Simulation summary

hexagonal Sc4InC2S (P-6m2); hybrid DFT (HSE06); DOS near EF (about ±0.4 eV): 0.161 states/eV per atom
orthorhombic Pd-Cu-Sn compound PdCuSn4 (Fmmm); hybrid DFT (HSE06); DOS near EF (about ±0.4 eV): 0.348 states/eV per atom
triclinic vanadium selenide (V2Se3) (P-1); DFT (r2SCAN) (remark: not the ground state); DOS near EF (about ±0.4 eV): 0.326 states/eV per atom; spin polarisation in the vicinity of the Fermi level: 95.86 %; maximum local spin moment: 2.117 μB
tetragonal barium niobium arsenide (BaNbAs) (P4/nmm), Ba_{i}^{0} defect, calculated in a cell of 48 atoms; DFT (PBEsol); DOS near EF (about ±0.4 eV): 0.526 states/eV per atom
tetragonal Ru-Co-Cu-Al compound Ru6CoCuAl8 (P4/mmm), Co_{Ru}^{0} defect (site 3 of 4), calculated in a cell of 32 atoms; DFT-LDA; DOS near EF (about ±0.4 eV): 0.582 states/eV per atom
tetragonal Y-Sc-Zn compound YSc2Zn (P4/mmm); r2SCAN+rVV10; DOS near EF (about ±0.4 eV): 1.149 states/eV per atom
trigonal Pt-Ni-Cu-Al compound Pt2NiCuAl6 (P3m1), Ge_{Al} defect (next to 3 Cu and 3 Pt), substitution level 1/24; DFT (r2SCAN); DOS near EF (about ±0.4 eV): 0.199 states/eV per atom
hexagonal Ca-Fe-Ni compound CaFe2Ni3 (P6/mmm); r2SCAN+rVV10; DOS near EF (about ±0.4 eV): 0.510 states/eV per atom; spin polarisation in the vicinity of the Fermi level: -48.89 %; maximum local spin moment: 3.013 μB
Hf5Se7Te3 (Cm), neutral Te interstitial, 30-atom cell; rVV10; DOS near EF (about ±0.4 eV): 0.167 states/eV per atom
La6GeAs3S2 (P-1); DFT-LDA; DOS near EF (about ±0.4 eV): 0.280 states/eV per atom
rhombohedral Ge7Si6C3 (R3m), As_{Ge} defect (site 1 of 7), doped with 14.3% arsenic; DFT (PBEsol); DOS near EF (about ±0.4 eV): 0.182 states/eV per atom
monoclinic InB4P5 (Cm), In_{P}^{0} defect (next to 3 B), calculated in a cell of 30 atoms; HISS; DOS near EF (about ±0.4 eV): 0.069 states/eV per atom
trigonal Rh-Co compound Rh5Co7 (P3m1), Ag_{Rh} defect (site 4 of 5), doped with 6.67% silver; BLYP; DOS near EF (about ±0.4 eV): 1.242 states/eV per atom; spin polarisation in the vicinity of the Fermi level: -15.64 %; total spin moment ms of the cell: 41.48 μB; maximum local spin moment: 1.823 μB
tetragonal hafnium titanium silicide (HfTi5Si4) (P4/m); SOGGA; DOS near EF (about ±0.4 eV): 0.725 states/eV per atom; mixing enthalpy with respect to P4/mbm Hf3Si2 and P4/mbm Ti3Si2: 17.09 meV atom⁻¹
trigonal Ir-Sn compound IrSn (P-3m1), Ta_{Sn} defect, substitution level 1/18; MS-B86bl; DOS near EF (about ±0.4 eV): 0.415 states/eV per atom
tetragonal Pd-Ag-Cu compound Pd3AgCu2 (P4/mmm), Cu_{Pd}^{0} defect (8-fold site), calculated in a cell of 24 atoms; hybrid DFT (HSE06); DOS near EF (about ±0.4 eV): 0.237 states/eV per atom